Crystal	Symmetry	Case	Theory	Result
VNi9Sn2	P4/mmm	-	r²SCAN	formation energy -0.16 eV/atom
Sc₄In₂O₉(01-12) surface	P-3c1	-	r²SCAN	surface energy 1.33 J/m2
Sc₄TiNi₅	P4/mmm	-	r²SCAN	density 5.71 g/cm³; energy above competing phases 21 meV/atom; cohesive energy 4.85 eV/atom; states at Fermi level 0.78 per eV per atom
Rb₂PbS₂(011) surface	P2₁/c	-	r²SCAN	surface energy 0.19 J/m2
KZnP	P63/mmc	-	r²SCAN	bulk modulus 42 GPa
K2LiVO4	C2/m	(110) surface	r²SCAN	surface energy 0.31 J/m2
LiCaNiH₆	F-43m	-	r²SCAN	volume 8.5 Å³/atom
Zn₂Sb₂O₇	Fd-3m	-	HSE06	volume 11.6 Å³/atom
Co₂(AsO₄)Cl	P2₁/m	-	r²SCAN	formation energy -1.25 eV/atom
SiPN3	Pmn21	-	diffusion Monte Carlo on cohesion (with LDA's fixed nodes, against r2SCAN)	correction by diffusion Monte Carlo to the cohesive energy 0.04 eV per atom
Ca₃AlAs₃	Pnma	-	diffusion Monte Carlo on cohesion (with LDA's fixed nodes, against r2SCAN)	correction by diffusion Monte Carlo to the cohesive energy -0.20 eV per atom
Al₅As₃Se₃	Pmm2	-	the RPA on formation and cohesion (on r2SCAN's orbitals)	cohesive energy by the RPA 3.73 eV per atom; formation energy by the RPA -0.85 eV per atom